Computed values

Calculations on a C–vacancy defect pair (CN–VN) in c-BN (charge +1, spin 1/2, about Cs symmetry, nucleus: B with 3 N at 1.57 Å and 1 C at 1.62 Å, 5.28 Å from the atom with the most spin) with DFT-HSE06 yield a ¹¹B nuclear quadrupole coupling eQV_zz/h of -0.85 MHz, an EFG asymmetry parameter η of 0.05, a N↑ − N↓ in the atom's Voronoi cell of 0.016 electrons, a s-projected spin magnetization within the atom's PAW sphere of 0.003 electrons and a p-orbital spin population in the atom's PAW sphere of 0.010 electrons.
With r2SCAN on HSE06 geometries, we obtain for a B–Sc defect pair (BGa–ScGa) in wurtzite GaN in P63mc, hexagonal (charge +1, spin 1/2, about Cs symmetry, nucleus: B with 3 N at 1.49 to 1.53 Å, part of the defect, 2.82 Å from the atom with the most spin) a ¹¹B nuclear quadrupole coupling eQV_zz/h of 3.54 MHz and a N↑ − N↓ in the atom's Voronoi cell of -0.003 electrons.